Simulation summary

crystal  symmetry  system  functional  remark  result
Sb₄S₃Se₃  -  isolated sheet, +2% biaxial strain in its plane  HSE06@PBE  doubtful  ionization potential 5.99 eV
Ca₂TaHfO₆  R3  -  HSE  -  density of states within about 0.2 eV of the Fermi level 0.264 states/eV per atom
Mo₇Ni  Im3̄m  -  r²SCAN  -  density of states within about 0.2 eV of the Fermi level 0.800 states/eV per atom
Au₃Ni₄In₂  C2/m  +1% biaxial strain in the (001) plane  HSE  -  volume 15.0 Å³ per atom